{"compound": "near-interface oxygen vacancy in a-HfO2/a-InGaZn4O7", "system": "depth in a-HfO2 = 5.4 Å, relative to interface 1", "method": "r²SCAN", "remark": "one site in one model; shallow levels aren't counted; the defect moves or rebonds away from this site; a lower structure may be missing", "stable charge across the gap of amorphous InGaZn4O7 [e]": 2}